Relaxed structures from a DFT study of Rh (Fm-3m); under a constant hydrostatic pressure of 4 GPa, in tension along [111]

They can include metastable forms, forms that only their symmetry keeps from distorting, and reference structures, such as a clean host or a free molecule. Many lattices were held, and may come from another functional.

The crystal (Rh), relaxed in r2SCAN with its tensile strain held at 1% and its other strains free, under a hydrostatic pressure of 4 GPa:
{"group": "R-3m", "cell": {"a": 2.669, "c": 6.618}, "sites": [["Rh", "3a", 0, 0, 0]]}

The crystal (Rh), relaxed in r2SCAN with its tensile strain held at 2.5% and its other strains free, under a hydrostatic pressure of 4 GPa:
{"group": "R-3m", "cell": {"a": 2.661, "c": 6.716}, "sites": [["Rh", "3a", 0, 0, 0]]}

The crystal (Rh), relaxed in r2SCAN with its tensile strain held at 5% and its other strains free, under a hydrostatic pressure of 4 GPa:
{"group": "R-3m", "cell": {"a": 2.65, "c": 6.88}, "sites": [["Rh", "3a", 0, 0, 0]]}

The crystal (Rh), relaxed in r2SCAN with its tensile strain held at 7.5% and its other strains free, under a hydrostatic pressure of 4 GPa:
{"group": "R-3m", "cell": {"a": 2.64, "c": 7.043}, "sites": [["Rh", "3a", 0, 0, 0]]}

The crystal (Rh), relaxed in r2SCAN with its tensile strain held at 10% and its other strains free, under a hydrostatic pressure of 4 GPa:
{"group": "R-3m", "cell": {"a": 2.63, "c": 7.207}, "sites": [["Rh", "3a", 0, 0, 0]]}

The crystal (Rh), relaxed in r2SCAN with its tensile strain held at 12.5% and its other strains free, under a hydrostatic pressure of 4 GPa:
{"group": "R-3m", "cell": {"a": 2.622, "c": 7.371}, "sites": [["Rh", "3a", 0, 0, 0]]}

The crystal (Rh), relaxed in r2SCAN with its tensile strain held at 15% and its other strains free, under a hydrostatic pressure of 4 GPa:
{"group": "R-3m", "cell": {"a": 2.613, "c": 7.535}, "sites": [["Rh", "3a", 0, 0, 0]]}

The crystal (Rh), relaxed in r2SCAN with its tensile strain held at 17.5% and its other strains free, under a hydrostatic pressure of 4 GPa:
{"group": "R-3m", "cell": {"a": 2.605, "c": 7.699}, "sites": [["Rh", "3a", 0, 0, 0]]}

The crystal (Rh), relaxed in r2SCAN with its tensile strain held at 20% and its other strains free, under a hydrostatic pressure of 4 GPa:
{"group": "R-3m", "cell": {"a": 2.598, "c": 7.862}, "sites": [["Rh", "3a", 0, 0, 0]]}

The crystal (Rh), relaxed in r2SCAN with its tensile strain held at 25% and its other strains free, under a hydrostatic pressure of 4 GPa:
{"group": "R-3m", "cell": {"a": 2.586, "c": 8.19}, "sites": [["Rh", "3a", 0, 0, 0]]}

The crystal (Rh), relaxed in r2SCAN with its tensile strain held at 27.5% and its other strains free, under a hydrostatic pressure of 4 GPa:
{"group": "R-3m", "cell": {"a": 2.579, "c": 8.354}, "sites": [["Rh", "3a", 0, 0, 0]]}

The crystal (Rh), relaxed in r2SCAN with its tensile strain held at 22.5% and its other strains free, under a hydrostatic pressure of 4 GPa:
{"group": "R-3m", "cell": {"a": 2.592, "c": 8.026}, "sites": [["Rh", "3a", 0, 0, 0]]}

The crystal (Rh), relaxed in PBEsol with its tensile strain held at 1% and its other strains free, under a hydrostatic pressure of 4 GPa:
{"group": "R-3m", "cell": {"a": 2.656, "c": 6.584}, "sites": [["Rh", "3a", 0, 0, 0]]}

The crystal (Rh), relaxed in PBEsol with its tensile strain held at 2.5% and its other strains free, under a hydrostatic pressure of 4 GPa:
{"group": "R-3m", "cell": {"a": 2.648, "c": 6.682}, "sites": [["Rh", "3a", 0, 0, 0]]}

The crystal (Rh), relaxed in PBEsol with its tensile strain held at 5% and its other strains free, under a hydrostatic pressure of 4 GPa:
{"group": "R-3m", "cell": {"a": 2.637, "c": 6.845}, "sites": [["Rh", "3a", 0, 0, 0]]}

The crystal (Rh), relaxed in PBEsol with its tensile strain held at 7.5% and its other strains free, under a hydrostatic pressure of 4 GPa:
{"group": "R-3m", "cell": {"a": 2.627, "c": 7.008}, "sites": [["Rh", "3a", 0, 0, 0]]}

The crystal (Rh), relaxed in PBEsol with its tensile strain held at 10% and its other strains free, under a hydrostatic pressure of 4 GPa:
{"group": "R-3m", "cell": {"a": 2.618, "c": 7.171}, "sites": [["Rh", "3a", 0, 0, 0]]}

The crystal (Rh), relaxed in PBEsol with its tensile strain held at 12.5% and its other strains free, under a hydrostatic pressure of 4 GPa:
{"group": "R-3m", "cell": {"a": 2.61, "c": 7.334}, "sites": [["Rh", "3a", 0, 0, 0]]}

The crystal (Rh), relaxed in PBEsol with its tensile strain held at 15% and its other strains free, under a hydrostatic pressure of 4 GPa:
{"group": "R-3m", "cell": {"a": 2.601, "c": 7.497}, "sites": [["Rh", "3a", 0, 0, 0]]}

The crystal (Rh), relaxed in PBEsol with its tensile strain held at 17.5% and its other strains free, under a hydrostatic pressure of 4 GPa:
{"group": "R-3m", "cell": {"a": 2.593, "c": 7.66}, "sites": [["Rh", "3a", 0, 0, 0]]}

The crystal (Rh), relaxed in PBEsol with its tensile strain held at 20% and its other strains free, under a hydrostatic pressure of 4 GPa:
{"group": "R-3m", "cell": {"a": 2.586, "c": 7.823}, "sites": [["Rh", "3a", 0, 0, 0]]}

The crystal (Rh), relaxed in PBEsol with its tensile strain held at 25% and its other strains free, under a hydrostatic pressure of 4 GPa:
{"group": "R-3m", "cell": {"a": 2.574, "c": 8.149}, "sites": [["Rh", "3a", 0, 0, 0]]}

The crystal (Rh), relaxed in PBEsol with its tensile strain held at 27.5% and its other strains free, under a hydrostatic pressure of 4 GPa:
{"group": "R-3m", "cell": {"a": 2.567, "c": 8.312}, "sites": [["Rh", "3a", 0, 0, 0]]}

The crystal (Rh), relaxed in PBEsol with its tensile strain held at 22.5% and its other strains free, under a hydrostatic pressure of 4 GPa:
{"group": "R-3m", "cell": {"a": 2.58, "c": 7.986}, "sites": [["Rh", "3a", 0, 0, 0]]}

The crystal (Rh), relaxed in RPBE with its tensile strain held at 1% and its other strains free, under a hydrostatic pressure of 4 GPa:
{"group": "R-3m", "cell": {"a": 2.705, "c": 6.705}, "sites": [["Rh", "3a", 0, 0, 0]]}

The crystal (Rh), relaxed in RPBE with its tensile strain held at 2.5% and its other strains free, under a hydrostatic pressure of 4 GPa:
{"group": "R-3m", "cell": {"a": 2.697, "c": 6.805}, "sites": [["Rh", "3a", 0, 0, 0]]}

The crystal (Rh), relaxed in RPBE with its tensile strain held at 5% and its other strains free, under a hydrostatic pressure of 4 GPa:
{"group": "R-3m", "cell": {"a": 2.686, "c": 6.97}, "sites": [["Rh", "3a", 0, 0, 0]]}

The crystal (Rh), relaxed in RPBE with its tensile strain held at 7.5% and its other strains free, under a hydrostatic pressure of 4 GPa:
{"group": "R-3m", "cell": {"a": 2.676, "c": 7.136}, "sites": [["Rh", "3a", 0, 0, 0]]}

The crystal (Rh), relaxed in RPBE with its tensile strain held at 10% and its other strains free, under a hydrostatic pressure of 4 GPa:
{"group": "R-3m", "cell": {"a": 2.667, "c": 7.302}, "sites": [["Rh", "3a", 0, 0, 0]]}

The crystal (Rh), relaxed in RPBE with its tensile strain held at 12.5% and its other strains free, under a hydrostatic pressure of 4 GPa:
{"group": "R-3m", "cell": {"a": 2.658, "c": 7.468}, "sites": [["Rh", "3a", 0, 0, 0]]}

The crystal (Rh), relaxed in RPBE with its tensile strain held at 15% and its other strains free, under a hydrostatic pressure of 4 GPa:
{"group": "R-3m", "cell": {"a": 2.65, "c": 7.634}, "sites": [["Rh", "3a", 0, 0, 0]]}

The crystal (Rh), relaxed in RPBE with its tensile strain held at 17.5% and its other strains free, under a hydrostatic pressure of 4 GPa:
{"group": "R-3m", "cell": {"a": 2.643, "c": 7.8}, "sites": [["Rh", "3a", 0, 0, 0]]}

The crystal (Rh), relaxed in RPBE with its tensile strain held at 20% and its other strains free, under a hydrostatic pressure of 4 GPa:
{"group": "R-3m", "cell": {"a": 2.636, "c": 7.966}, "sites": [["Rh", "3a", 0, 0, 0]]}

The crystal (Rh), relaxed in RPBE with its tensile strain held at 25% and its other strains free, under a hydrostatic pressure of 4 GPa:
{"group": "R-3m", "cell": {"a": 2.623, "c": 8.298}, "sites": [["Rh", "3a", 0, 0, 0]]}

The crystal (Rh), relaxed in RPBE with its tensile strain held at 27.5% and its other strains free, under a hydrostatic pressure of 4 GPa:
{"group": "R-3m", "cell": {"a": 2.617, "c": 8.464}, "sites": [["Rh", "3a", 0, 0, 0]]}

The crystal (Rh), relaxed in RPBE with its tensile strain held at 22.5% and its other strains free, under a hydrostatic pressure of 4 GPa:
{"group": "R-3m", "cell": {"a": 2.63, "c": 8.132}, "sites": [["Rh", "3a", 0, 0, 0]]}
